Relaxed structures from a DFT study of B on Si's site at the C core of the basal 90° Shockley partial in SiC (P63mc)

They can include metastable forms and reference structures, such as a clean host or a free molecule. Learned potentials proposed many of the starting structures, and made any amorphous part.

The defect in the dipole's cell (BC448Si447, charge +1), relaxed in r2SCAN:
896
Lattice="19.5304 -20.1947 -1.4829 17.7455 20.1947 1.5496 0 0 12.3107" pbc="T T T"
C 7.011 -2.971 -0.071
Si 5.33 -2.255 -0.091
C 19.106 -17.97 -0.031
Si 20.902 -17.345 -0.029
C 20.986 -15.452 -0.007
C 15.69 -15.423 -0.013
Si 17.463 -14.8 -0.007
Si 22.778 -14.828 0
C 17.5 -12.906 0.014
C 22.816 -12.924 0.024
Si 15.737 -12.274 0.015
Si 21.042 -12.286 0.022
Si 26.393 -12.32 0.045
C 10.429 -10.413 0.026
C 15.735 -10.393 0.033
C 21.052 -10.391 0.04
Si 13.963 -9.775 0.034
Si 19.272 -9.759 0.04
Si 24.62 -9.75 0.049
C 8.648 -7.95 0.009
Si 10.419 -7.356 0.041
C 31.811 -5.318 0.027
Si 6.932 -4.852 -0.023
Si 28.178 -4.576 0.035
C 33.735 -2.811 -0.005
C 28.168 -2.602 0.001
Si 31.966 -2.149 -0.022
C 26.401 -10.402 0.051
C 13.939 -7.893 0.053
C 19.249 -7.862 0.059
C 24.615 -7.833 0.063
C 29.972 -7.827 0.05
Si 15.695 -7.254 0.06
Si 21.021 -7.23 0.064
Si 26.399 -7.179 0.065
C 10.411 -5.503 0.068
C 15.639 -5.367 0.083
C 20.966 -5.338 0.085
C 26.382 -5.258 0.079
Si 12.137 -4.813 0.081
Si 17.39 -4.725 0.087
Si 22.736 -4.693 0.093
C 12.084 -2.927 0.118
C 17.273 -2.832 0.108
C 22.618 -2.799 0.122
Si 15.482 -2.214 0.114
Si 20.791 -2.187 0.115
Si 26.224 -2.076 0.13
C 15.271 -0.327 0.13
C 20.574 -0.303 0.133
Si 13.471 0.305 0.149
Si 18.77 0.325 0.12
Si 10.339 -2.375 0.178
Si 24.046 0.369 0.192
C 25.841 -0.22 0.298
C 9.985 -0.526 0.613
C 8.384 -0.532 1.151
C 29.621 -0.195 1.303
Si 7.89 -2.381 1.448
C 2.943 -0.321 1.424
Si 4.77 0.291 1.378
B 11.001 0.331 1.427
Si 31.411 0.386 1.425
C 4.949 2.177 1.44
Si 6.788 2.757 1.443
Si 18.245 -17.332 1.51
C 23.662 -15.476 1.535
C 18.33 -15.44 1.529
Si 14.834 -14.775 1.529
Si 20.111 -14.812 1.535
Si 7.765 -7.356 1.541
C 7.777 -5.498 1.526
C 4.434 -2.878 1.457
C 30.998 -2.759 1.53
Si 2.709 -2.217 1.459
Si 34.667 -2.185 1.528
Si 29.207 -2.051 1.5
C 34.882 -0.291 1.491
Si 36.684 0.334 1.505
C 31.587 2.276 1.498
Si 33.361 2.883 1.513
Si 28.167 3.021 1.524
C 6.83 4.662 1.498
C 28.18 4.87 1.541
Si 29.95 5.452 1.539
C 12.207 9.776 1.548
Si 10.43 10.437 1.541
Si 15.777 10.408 1.549
C 15.799 12.31 1.53
C 21.099 12.284 1.537
Si 17.582 12.931 1.529
Si 22.87 12.885 1.539
Si 12.24 12.974 1.528
C 17.642 14.824 1.509
C 22.908 14.765 1.519
Si 14.096 15.485 1.505
Si 19.431 15.45 1.506
C 19.553 17.349 1.478
Si 17.808 17.995 1.476
C 25.491 -12.953 1.576
C 14.858 -12.891 1.55
C 20.152 -12.913 1.557
Si 13.092 -12.27 1.551
Si 18.383 -12.281 1.557
Si 23.714 -12.297 1.568
C 13.088 -10.402 1.568
C 18.388 -10.392 1.575
C 23.726 -10.393 1.583
Si 11.313 -9.805 1.567
Si 16.613 -9.762 1.576
Si 21.943 -9.755 1.583
Si 27.292 -9.75 1.593
C 11.3 -7.94 1.58
C 16.586 -7.87 1.595
C 21.927 -7.851 1.6
C 27.295 -7.822 1.6
Si 13.051 -7.291 1.593
Si 18.351 -7.24 1.601
Si 23.706 -7.211 1.606
Si 29.078 -7.172 1.588
C 13.011 -5.411 1.619
C 18.291 -5.352 1.622
C 23.664 -5.312 1.625
C 29.091 -5.237 1.576
Si 9.536 -4.923 1.604
Si 14.744 -4.738 1.623
Si 20.051 -4.712 1.628
Si 30.922 -4.66 1.563
Si 25.444 -4.646 1.629
C 14.628 -2.838 1.65
Si 12.842 -2.215 1.65
Si 18.122 -2.198 1.649
C 10.588 1.953 1.603
C 15.943 2.208 1.637
C 21.25 2.23 1.641
C 26.432 2.39 1.636
Si 12.329 2.767 1.625
Si 17.708 2.841 1.631
Si 22.989 2.877 1.642
C 12.245 4.667 1.59
C 17.619 4.729 1.605
C 22.923 4.761 1.609
Si 8.638 5.273 1.554
Si 14.029 5.334 1.593
Si 19.384 5.367 1.603
Si 24.666 5.431 1.595
C 8.641 7.207 1.551
C 13.995 7.24 1.573
C 19.342 7.259 1.582
C 24.644 7.302 1.578
C 29.955 7.322 1.559
Si 12.207 7.863 1.564
Si 17.562 7.882 1.576
Si 22.87 7.894 1.579
Si 28.181 7.922 1.563
C 17.551 9.772 1.556
C 22.856 9.767 1.564
Si 21.089 10.396 1.557
Si 26.398 10.379 1.568
C 9.545 -3.087 1.663
C 19.929 -2.819 1.65
C 25.349 -2.747 1.666
Si 23.485 -2.157 1.666
C 12.515 -0.303 1.668
C 17.916 -0.313 1.661
C 23.217 -0.279 1.717
Si 16.106 0.316 1.667
Si 21.418 0.339 1.676
Si 26.624 0.544 1.881
Si 7.502 0.203 2.753
Si 28.833 0.548 2.806
C 5.636 -0.373 2.899
C 19.106 -17.97 3.046
Si 20.902 -17.345 3.048
Si 6.927 -4.868 3.046
C 7.003 -2.992 2.993
Si 5.322 -2.267 2.985
C 32.238 -0.262 2.978
Si 2.074 0.321 2.967
Si 34.036 0.35 3.024
C 7.708 2.077 2.981
C 2.246 2.211 2.988
C 34.207 2.24 3.05
C 29.01 2.395 3.042
Si 4.058 2.824 2.984
Si 30.768 2.944 3.045
Si 5.934 5.327 3.034
C 14.974 14.841 3.047
Si 22.064 15.417 3.048
Si 16.775 15.465 3.044
C 16.894 17.363 3.019
C 20.987 -15.452 3.07
C 15.69 -15.423 3.064
Si 17.463 -14.8 3.071
Si 22.778 -14.828 3.077
C 17.5 -12.906 3.092
C 22.816 -12.924 3.101
Si 15.737 -12.274 3.092
Si 21.042 -12.286 3.099
Si 26.393 -12.322 3.12
C 10.429 -10.413 3.103
C 15.735 -10.393 3.11
C 21.052 -10.391 3.117
C 26.401 -10.403 3.128
Si 13.962 -9.775 3.111
Si 19.272 -9.759 3.118
Si 24.62 -9.751 3.126
C 8.647 -7.949 3.087
C 13.938 -7.893 3.128
C 19.249 -7.862 3.136
C 24.615 -7.834 3.141
C 29.972 -7.828 3.128
Si 10.419 -7.357 3.118
Si 15.694 -7.252 3.135
Si 21.021 -7.23 3.142
Si 26.399 -7.179 3.142
C 10.407 -5.501 3.143
C 31.811 -5.318 3.105
Si 28.178 -4.576 3.113
C 33.735 -2.811 3.072
C 28.168 -2.602 3.078
Si 31.966 -2.15 3.056
Si 9.589 2.625 3.092
C 9.548 4.581 3.094
C 14.94 4.714 3.14
C 20.278 4.738 3.147
C 25.547 4.832 3.135
C 30.813 4.818 3.073
Si 11.329 5.289 3.119
Si 16.715 5.357 3.139
Si 22.033 5.382 3.143
Si 27.302 5.467 3.091
C 11.313 7.213 3.104
C 16.674 7.254 3.117
C 21.997 7.268 3.121
C 27.296 7.328 3.1
Si 9.535 7.86 3.089
Si 14.887 7.874 3.11
Si 20.221 7.883 3.118
Si 25.521 7.912 3.113
C 9.538 9.783 3.08
C 14.882 9.773 3.091
C 20.207 9.768 3.099
C 25.511 9.775 3.108
Si 13.105 10.416 3.084
Si 18.438 10.404 3.092
Si 23.737 10.384 3.1
C 13.125 12.328 3.069
C 18.456 12.299 3.072
C 23.738 12.258 3.083
Si 14.918 12.944 3.066
Si 20.231 12.916 3.071
C 20.286 14.806 3.05
C 15.637 -5.365 3.157
C 20.965 -5.338 3.162
C 26.382 -5.258 3.157
Si 12.128 -4.799 3.154
Si 17.387 -4.722 3.163
Si 22.736 -4.693 3.17
C 12.045 -2.885 3.193
C 17.264 -2.829 3.183
C 22.617 -2.799 3.199
Si 10.265 -2.409 3.221
Si 15.466 -2.209 3.188
Si 20.79 -2.186 3.192
Si 26.224 -2.076 3.208
C 15.217 -0.325 3.202
C 20.573 -0.302 3.21
Si 13.379 0.308 3.216
Si 18.768 0.325 3.197
C 13.251 2.189 3.185
C 18.607 2.217 3.175
C 23.868 2.26 3.187
Si 15.029 2.826 3.171
Si 20.36 2.852 3.174
Si 25.572 2.97 3.173
Si 24.047 0.369 3.27
C 25.841 -0.22 3.376
C 9.598 -0.717 3.925
C 8.208 -0.614 4.319
C 29.621 -0.195 4.38
C 4.434 -2.88 4.539
Si 2.707 -2.218 4.537
C 2.934 -0.323 4.498
Si 4.755 0.29 4.463
Si 31.411 0.386 4.503
C 4.946 2.177 4.515
Si 6.784 2.765 4.522
C 18.01 19.891 4.526
Si 18.246 -17.332 4.587
C 23.662 -15.474 4.611
C 18.33 -15.441 4.607
Si 14.834 -14.775 4.607
Si 20.111 -14.812 4.612
C 14.858 -12.891 4.628
C 20.152 -12.913 4.634
Si 13.092 -12.27 4.629
Si 18.383 -12.281 4.634
Si 23.714 -12.296 4.645
C 13.088 -10.401 4.645
Si 11.313 -9.805 4.645
Si 7.764 -7.357 4.621
C 7.773 -5.494 4.609
Si 30.923 -4.66 4.641
C 30.998 -2.759 4.608
Si 7.818 -2.471 4.558
Si 34.667 -2.185 4.605
Si 29.208 -2.051 4.577
C 34.881 -0.291 4.568
Si 36.684 0.333 4.582
C 31.588 2.276 4.576
Si 33.361 2.883 4.591
Si 28.168 3.021 4.602
C 6.828 4.666 4.57
C 28.18 4.87 4.618
Si 8.639 5.265 4.622
Si 29.95 5.452 4.617
C 8.643 7.202 4.623
C 29.955 7.323 4.637
Si 12.206 7.863 4.641
Si 28.181 7.922 4.641
C 12.206 9.775 4.625
C 17.551 9.771 4.634
C 22.856 9.766 4.642
Si 10.429 10.436 4.618
Si 15.776 10.408 4.627
Si 21.088 10.394 4.635
Si 26.397 10.379 4.646
C 15.798 12.31 4.608
C 21.097 12.282 4.615
Si 17.582 12.931 4.606
Si 22.867 12.881 4.617
Si 12.24 12.974 4.605
C 17.642 14.824 4.587
C 22.903 14.759 4.596
Si 19.43 15.449 4.584
Si 14.097 15.485 4.582
C 19.553 17.347 4.555
Si 17.808 17.995 4.553
C 25.492 -12.95 4.653
C 18.388 -10.392 4.652
C 23.726 -10.392 4.661
Si 16.613 -9.761 4.653
Si 21.942 -9.755 4.66
Si 27.291 -9.75 4.67
C 11.3 -7.94 4.657
C 16.585 -7.87 4.671
C 21.927 -7.851 4.678
C 27.295 -7.822 4.678
Si 13.05 -7.29 4.667
Si 18.35 -7.24 4.677
Si 23.706 -7.211 4.683
Si 29.078 -7.172 4.666
C 13.009 -5.408 4.689
C 18.29 -5.351 4.697
C 23.663 -5.311 4.703
C 29.091 -5.237 4.654
Si 9.542 -4.935 4.689
Si 14.746 -4.744 4.699
Si 20.051 -4.712 4.704
Si 25.444 -4.646 4.707
C 14.633 -2.849 4.725
C 19.927 -2.819 4.726
C 25.349 -2.747 4.744
Si 12.849 -2.25 4.746
Si 18.118 -2.198 4.723
Si 23.485 -2.157 4.743
C 17.905 -0.313 4.732
Si 16.088 0.313 4.735
C 10.511 2.092 4.714
C 15.939 2.205 4.714
C 21.251 2.23 4.718
C 26.432 2.39 4.714
Si 12.319 2.784 4.709
Si 17.705 2.839 4.708
Si 22.989 2.877 4.719
C 12.24 4.675 4.673
C 17.617 4.727 4.683
C 22.923 4.761 4.686
Si 14.028 5.336 4.673
Si 19.383 5.366 4.681
Si 24.666 5.431 4.673
C 13.994 7.24 4.652
C 19.341 7.258 4.659
C 24.644 7.302 4.656
Si 17.561 7.881 4.653
Si 22.87 7.893 4.657
C 9.528 -3.091 4.769
C 12.534 -0.367 4.8
C 23.217 -0.279 4.794
Si 21.418 0.339 4.753
Si 10.717 0.243 5.01
Si 26.624 0.544 4.958
Si 7.416 0.224 5.886
Si 28.833 0.549 5.884
C 5.592 -0.366 5.994
Si 2.071 0.32 6.047
C 19.106 -17.97 6.124
Si 20.902 -17.345 6.126
C 20.987 -15.452 6.148
C 15.691 -15.423 6.142
Si 17.464 -14.8 6.149
Si 6.918 -4.878 6.142
C 6.978 -3.01 6.109
Si 5.308 -2.265 6.08
Si 31.966 -2.15 6.133
C 32.238 -0.263 6.056
Si 34.036 0.35 6.102
C 7.677 2.105 6.061
C 2.244 2.211 6.065
C 34.207 2.24 6.127
C 29.01 2.395 6.119
Si 4.056 2.826 6.062
Si 30.768 2.944 6.122
Si 5.934 5.331 6.112
C 13.125 12.328 6.146
C 18.455 12.299 6.149
Si 14.918 12.944 6.143
Si 20.23 12.915 6.149
C 14.974 14.841 6.124
C 20.285 14.805 6.128
Si 22.063 15.413 6.128
Si 16.775 15.465 6.121
C 16.894 17.363 6.097
Si 22.778 -14.827 6.155
C 17.5 -12.906 6.169
C 22.817 -12.923 6.179
Si 15.737 -12.274 6.17
Si 21.042 -12.286 6.177
Si 26.39 -12.316 6.2
C 10.429 -10.413 6.181
C 15.735 -10.392 6.188
C 21.052 -10.391 6.195
C 26.399 -10.4 6.206
Si 13.962 -9.775 6.187
Si 19.272 -9.759 6.195
Si 24.619 -9.749 6.204
C 8.646 -7.951 6.166
C 13.937 -7.893 6.204
C 19.248 -7.862 6.213
C 24.615 -7.832 6.219
C 29.972 -7.828 6.205
Si 10.419 -7.361 6.198
Si 15.694 -7.255 6.212
Si 21.021 -7.23 6.219
Si 26.398 -7.179 6.22
C 10.411 -5.509 6.226
C 15.638 -5.369 6.234
C 20.965 -5.338 6.239
C 26.382 -5.258 6.234
C 31.811 -5.318 6.183
Si 12.137 -4.817 6.239
Si 17.388 -4.725 6.24
Si 22.736 -4.693 6.247
Si 28.178 -4.576 6.191
C 33.735 -2.811 6.15
C 28.168 -2.602 6.156
Si 9.538 2.697 6.216
Si 15.025 2.823 6.248
C 9.531 4.62 6.19
C 14.938 4.712 6.218
C 20.278 4.738 6.224
C 25.547 4.833 6.213
C 30.814 4.818 6.15
Si 11.325 5.299 6.203
Si 16.714 5.356 6.216
Si 22.033 5.381 6.221
Si 27.302 5.467 6.168
C 11.313 7.218 6.183
C 16.673 7.253 6.195
C 21.997 7.267 6.199
C 27.296 7.328 6.178
Si 9.533 7.86 6.166
Si 14.887 7.875 6.188
Si 20.221 7.882 6.195
Si 25.521 7.912 6.191
C 9.537 9.783 6.157
C 14.882 9.773 6.169
C 20.207 9.766 6.176
C 25.511 9.774 6.185
Si 13.105 10.416 6.162
Si 18.437 10.403 6.17
Si 23.737 10.382 6.178
C 23.737 12.258 6.162
C 12.073 -2.927 6.279
C 17.268 -2.831 6.26
C 22.617 -2.799 6.276
Si 10.313 -2.416 6.333
Si 15.473 -2.216 6.266
Si 20.79 -2.186 6.268
Si 26.224 -2.076 6.286
C 15.237 -0.331 6.285
C 20.571 -0.303 6.285
Si 13.416 0.286 6.326
Si 18.765 0.324 6.27
Si 24.047 0.369 6.347
C 13.245 2.175 6.26
C 18.607 2.216 6.25
C 23.868 2.26 6.265
Si 20.36 2.852 6.251
Si 25.572 2.97 6.251
C 25.841 -0.22 6.454
C 9.872 -0.583 6.655
C 8.332 -0.579 7.253
C 29.621 -0.195 7.458
Si 4.737 0.295 7.549
C 4.424 -2.881 7.624
Si 7.883 -2.41 7.615
Si 2.701 -2.216 7.62
C 2.922 -0.32 7.583
C 34.881 -0.291 7.646
Si 31.412 0.387 7.581
C 4.936 2.183 7.597
Si 6.771 2.775 7.607
C 19.552 17.348 7.634
Si 17.807 17.995 7.631
C 18.008 19.891 7.603
Si 18.246 -17.332 7.665
C 23.66 -15.473 7.692
C 18.33 -15.441 7.685
Si 14.834 -14.775 7.684
Si 20.112 -14.812 7.69
C 14.858 -12.891 7.705
C 20.153 -12.913 7.712
C 25.491 -12.948 7.733
Si 13.093 -12.27 7.706
Si 18.383 -12.281 7.712
Si 23.713 -12.295 7.724
C 13.088 -10.401 7.723
C 18.388 -10.392 7.73
C 23.725 -10.391 7.739
Si 11.313 -9.806 7.724
Si 16.613 -9.762 7.73
Si 21.942 -9.755 7.738
Si 27.291 -9.749 7.749
C 11.3 -7.942 7.737
C 16.585 -7.871 7.748
Si 7.764 -7.358 7.701
Si 13.052 -7.296 7.748
Si 29.078 -7.172 7.744
C 7.777 -5.501 7.689
C 29.091 -5.237 7.731
Si 30.923 -4.66 7.719
C 30.998 -2.759 7.685
Si 34.667 -2.185 7.683
Si 29.207 -2.051 7.655
Si 36.684 0.333 7.661
C 31.588 2.276 7.654
Si 33.361 2.883 7.668
Si 28.168 3.021 7.68
C 6.822 4.676 7.653
C 28.18 4.87 7.696
Si 8.628 5.288 7.712
Si 29.95 5.452 7.694
C 8.638 7.216 7.706
C 13.994 7.241 7.729
C 19.341 7.258 7.737
C 24.644 7.302 7.733
C 29.955 7.323 7.715
Si 12.206 7.866 7.72
Si 17.561 7.881 7.731
Si 22.87 7.893 7.735
Si 28.181 7.922 7.719
C 12.207 9.777 7.703
C 17.55 9.771 7.711
C 22.856 9.766 7.72
Si 10.429 10.436 7.696
Si 15.776 10.408 7.705
Si 21.087 10.393 7.713
Si 26.397 10.378 7.724
C 15.798 12.31 7.685
C 21.095 12.279 7.693
Si 17.582 12.931 7.684
Si 22.864 12.877 7.696
Si 12.24 12.974 7.683
C 17.641 14.824 7.664
C 22.897 14.752 7.677
Si 19.43 15.449 7.662
Si 14.097 15.485 7.66
C 21.926 -7.851 7.755
C 27.295 -7.821 7.756
Si 18.35 -7.241 7.755
Si 23.706 -7.21 7.761
C 13.015 -5.419 7.772
C 18.291 -5.352 7.775
C 23.663 -5.311 7.78
Si 9.539 -4.925 7.768
Si 14.751 -4.75 7.779
Si 20.052 -4.713 7.782
Si 25.444 -4.646 7.784
C 9.552 -3.093 7.84
C 14.646 -2.855 7.806
C 19.93 -2.82 7.804
C 25.349 -2.747 7.821
Si 12.866 -2.259 7.828
Si 18.123 -2.2 7.8
Si 23.485 -2.157 7.82
C 17.915 -0.314 7.81
Si 16.105 0.312 7.816
Si 21.418 0.338 7.829
C 10.513 2.088 7.796
C 15.941 2.204 7.789
C 21.251 2.23 7.795
C 26.432 2.39 7.792
Si 12.311 2.778 7.79
Si 17.706 2.839 7.785
Si 22.989 2.876 7.797
C 12.241 4.675 7.75
C 17.618 4.727 7.76
C 22.923 4.761 7.763
Si 14.027 5.336 7.751
Si 19.383 5.366 7.758
Si 24.666 5.431 7.75
C 12.573 -0.374 7.898
C 23.217 -0.279 7.871
Si 26.624 0.544 8.036
Si 10.715 0.2 8.07
Si 7.48 0.213 8.932
C 5.621 -0.362 9.049
Si 28.833 0.549 8.961
Si 5.326 -2.258 9.146
C 32.238 -0.263 9.134
Si 2.069 0.322 9.129
C 7.689 2.103 9.128
C 2.243 2.212 9.146
Si 4.054 2.828 9.144
C 19.105 -17.97 9.203
Si 20.901 -17.345 9.206
C 20.986 -15.452 9.227
C 15.691 -15.423 9.22
Si 17.464 -14.8 9.226
Si 22.777 -14.827 9.234
C 17.5 -12.906 9.247
Si 15.737 -12.274 9.248
C 8.648 -7.951 9.245
Si 6.93 -4.857 9.212
C 7.008 -2.979 9.166
C 33.735 -2.811 9.228
C 28.168 -2.602 9.234
Si 31.966 -2.149 9.211
Si 34.036 0.35 9.18
C 34.207 2.24 9.205
C 29.01 2.395 9.197
Si 30.768 2.944 9.2
C 30.814 4.818 9.228
Si 5.931 5.333 9.194
Si 27.302 5.467 9.246
Si 9.533 7.864 9.247
C 9.537 9.785 9.236
C 14.883 9.774 9.246
Si 13.105 10.417 9.24
Si 18.437 10.403 9.247
C 13.125 12.328 9.224
C 18.455 12.299 9.227
C 23.737 12.257 9.24
Si 14.918 12.945 9.221
Si 20.23 12.915 9.228
C 14.974 14.841 9.202
C 20.283 14.805 9.207
Si 22.061 15.415 9.208
Si 16.775 15.465 9.2
C 16.894 17.363 9.175
C 22.816 -12.923 9.258
Si 21.042 -12.286 9.255
Si 26.391 -12.317 9.279
C 10.429 -10.414 9.259
C 15.736 -10.393 9.266
C 21.052 -10.391 9.273
C 26.4 -10.4 9.284
Si 13.963 -9.777 9.266
Si 19.272 -9.759 9.273
Si 24.619 -9.749 9.282
C 13.939 -7.896 9.284
C 19.248 -7.862 9.291
C 24.615 -7.833 9.296
C 29.972 -7.827 9.283
Si 10.419 -7.356 9.277
Si 15.695 -7.256 9.291
Si 21.021 -7.23 9.297
Si 26.398 -7.179 9.298
C 10.41 -5.502 9.305
C 15.642 -5.371 9.313
C 20.965 -5.338 9.317
C 26.382 -5.258 9.312
C 31.811 -5.317 9.26
Si 12.139 -4.818 9.317
Si 17.391 -4.726 9.318
Si 22.736 -4.693 9.325
Si 28.178 -4.576 9.268
C 17.275 -2.833 9.339
Si 15.484 -2.216 9.345
Si 20.791 -2.187 9.346
Si 18.772 0.324 9.349
C 13.254 2.175 9.335
C 18.609 2.216 9.327
C 23.868 2.26 9.342
Si 9.55 2.699 9.289
Si 15.03 2.825 9.324
Si 20.361 2.852 9.328
Si 25.571 2.97 9.328
C 9.533 4.625 9.268
C 14.941 4.714 9.295
C 20.279 4.738 9.302
C 25.547 4.832 9.29
Si 11.326 5.302 9.28
Si 16.716 5.357 9.294
Si 22.034 5.382 9.298
C 11.313 7.221 9.26
C 16.674 7.254 9.273
C 21.997 7.268 9.277
C 27.296 7.328 9.256
Si 14.888 7.876 9.265
Si 20.221 7.883 9.273
Si 25.521 7.912 9.269
C 20.207 9.767 9.255
C 25.511 9.774 9.264
Si 23.737 10.382 9.257
C 12.083 -2.93 9.359
C 22.618 -2.799 9.354
Si 10.323 -2.41 9.404
Si 26.223 -2.076 9.363
C 15.261 -0.33 9.365
C 20.575 -0.303 9.363
Si 13.445 0.286 9.402
Si 24.046 0.369 9.424
C 25.84 -0.22 9.531
C 9.904 -0.575 9.714
C 8.33 -0.557 10.35
C 29.621 -0.195 10.536
Si 4.766 0.292 10.619
Si 18.245 -17.332 10.743
C 4.435 -2.876 10.694
Si 7.89 -2.39 10.689
Si 2.709 -2.215 10.694
Si 29.207 -2.051 10.733
C 2.939 -0.319 10.658
C 34.881 -0.291 10.725
Si 36.683 0.334 10.74
Si 31.411 0.386 10.658
C 4.944 2.181 10.673
C 31.588 2.276 10.731
Si 6.782 2.766 10.681
Si 33.361 2.883 10.746
C 6.826 4.671 10.73
C 17.641 14.824 10.743
Si 19.429 15.45 10.741
Si 14.097 15.485 10.738
C 19.55 17.348 10.714
Si 17.806 17.995 10.711
C 18.007 19.891 10.685
C 23.662 -15.475 10.77
C 18.33 -15.44 10.763
Si 14.834 -14.775 10.762
Si 20.111 -14.811 10.768
C 25.491 -12.952 10.811
C 14.858 -12.891 10.783
C 20.152 -12.913 10.79
Si 13.093 -12.27 10.784
Si 18.383 -12.281 10.79
Si 23.714 -12.297 10.802
C 13.088 -10.402 10.802
C 18.388 -10.392 10.808
C 23.726 -10.392 10.817
Si 11.314 -9.806 10.801
Si 16.613 -9.762 10.809
Si 21.942 -9.755 10.816
Si 27.292 -9.749 10.826
C 11.301 -7.942 10.814
C 16.586 -7.871 10.828
C 21.927 -7.851 10.833
C 27.295 -7.821 10.833
Si 7.766 -7.35 10.777
Si 13.053 -7.295 10.826
Si 18.351 -7.241 10.833
Si 23.706 -7.21 10.839
Si 29.078 -7.172 10.821
C 7.78 -5.489 10.764
C 29.091 -5.237 10.809
Si 9.542 -4.908 10.848
Si 30.922 -4.66 10.796
C 30.998 -2.759 10.763
Si 34.667 -2.185 10.762
Si 28.167 3.021 10.757
C 12.245 4.679 10.825
C 17.62 4.729 10.837
C 22.923 4.761 10.841
C 28.18 4.87 10.774
Si 8.633 5.281 10.792
Si 14.03 5.339 10.827
Si 19.385 5.367 10.836
Si 24.666 5.431 10.828
Si 29.95 5.452 10.772
C 8.64 7.213 10.786
C 13.995 7.243 10.806
C 19.342 7.259 10.815
C 24.644 7.302 10.811
C 29.955 7.323 10.792
Si 12.207 7.866 10.798
Si 17.562 7.882 10.809
Si 22.87 7.893 10.813
Si 28.181 7.922 10.796
C 12.207 9.777 10.781
C 17.551 9.772 10.789
C 22.856 9.766 10.798
Si 10.429 10.437 10.775
Si 15.776 10.408 10.782
Si 21.088 10.395 10.79
Si 26.398 10.379 10.802
C 15.798 12.31 10.763
C 21.098 12.283 10.77
Si 17.582 12.931 10.762
Si 22.869 12.883 10.774
Si 12.24 12.974 10.761
C 22.906 14.762 10.753
C 13.017 -5.419 10.851
C 18.292 -5.353 10.854
C 23.663 -5.311 10.858
Si 14.753 -4.749 10.857
Si 20.052 -4.713 10.861
Si 25.444 -4.646 10.862
C 9.56 -3.069 10.924
C 14.653 -2.855 10.883
C 19.931 -2.82 10.883
C 25.349 -2.747 10.899
Si 12.877 -2.258 10.901
Si 18.125 -2.2 10.88
Si 23.485 -2.157 10.898
C 17.924 -0.314 10.89
C 23.217 -0.279 10.949
Si 16.12 0.315 10.894
Si 21.418 0.338 10.908
C 10.529 2.088 10.864
C 15.949 2.207 10.865
C 21.25 2.23 10.873
C 26.432 2.39 10.869
Si 12.323 2.784 10.862
Si 17.711 2.841 10.862
Si 22.989 2.876 10.875
C 12.607 -0.37 10.966
Si 10.765 0.204 11.111
Si 26.623 0.544 11.114
Si 7.521 0.207 12.016
Si 28.833 0.548 12.039
C 5.644 -0.363 12.13
C 32.238 -0.262 12.211
Si 2.077 0.321 12.203
C 7.7 2.099 12.206
C 2.246 2.211 12.223
Si 4.059 2.825 12.219
Si 34.035 0.35 12.258
C 34.207 2.24 12.283
C 29.009 2.395 12.275
Si 30.768 2.944 12.278
C 9.541 4.609 12.347
C 30.814 4.818 12.306
Si 5.934 5.327 12.271
Si 27.302 5.467 12.324
C 11.314 7.217 12.338
C 27.296 7.328 12.334
Si 9.534 7.862 12.325
Si 14.888 7.875 12.343
Si 25.521 7.912 12.346
C 9.537 9.784 12.314
C 14.883 9.773 12.324
C 20.207 9.768 12.332
C 25.511 9.774 12.341
Si 13.105 10.417 12.318
Si 18.438 10.404 12.325
Si 23.738 10.385 12.334
C 13.125 12.328 12.302
C 18.456 12.3 12.305
C 23.739 12.261 12.317
Si 14.918 12.945 12.299
Si 20.232 12.917 12.305
C 14.974 14.841 12.28
C 20.287 14.807 12.284
Si 22.066 15.419 12.283
Si 16.775 15.465 12.277
C 16.893 17.363 12.254
C 13.273 2.187 12.402
C 18.608 2.217 12.407
C 23.868 2.26 12.42
Si 9.568 2.672 12.367
Si 15.039 2.832 12.398
Si 20.361 2.852 12.407
Si 25.571 2.97 12.406
C 14.946 4.718 12.371
C 20.279 4.738 12.38
C 25.547 4.832 12.368
Si 11.329 5.296 12.357
Si 16.719 5.36 12.371
Si 22.034 5.382 12.376
C 16.675 7.256 12.35
C 21.997 7.268 12.355
Si 20.222 7.884 12.351
C 18.012 19.891 13.761
